Calculated properties

compound  space group  case  method  calculated electronic band gap [eV]  experiment
CaZnOTe  P6₃mc, no. 186  -  DFT (LDA)  1.5  -
TiWNiAl  F4̄3m, no. 216  -  DFT-HSE06  0.0  -
CaPbF₆ (calcium hexafluoroplumbate)  Fm3̄m, no. 225  -  evGW0@PBEsol  7.8  -
CaPdF6  Fm-3m  -  evGW0@PBEsol  6.8  -
AsTeCl  C2/m, no. 12  -  r2SCAN+D3(BJ)  0.8  -
RbC₂N₂Br  C2/m, no. 12  -0.75% biaxial strain in the (001) plane  evGW@r2SCAN  9.3  -
Cu2O  Pn-3m  +2% biaxial strain in the (110) plane  DFT-HSE06  2.0  unstrained Cu2O (cuprite, Pn-3m): band gap 2.1 eV
Na₂InGaH₄  Amm2, no. 38  +1.6% uniaxial strain along [001]  DSH  1.9  -